{"compound": "PbInTe₂", "space_group": "No. 166", "system": "(01-15) facet", "method": "r2SCAN+rVV10", "surface energy per unit area [J/m²]": 0.40}
{"compound": "Mg2CdS3", "space_group": "Fdd2", "method": "DFT (r2SCAN)", "E_form [eV per atom]": -1.37}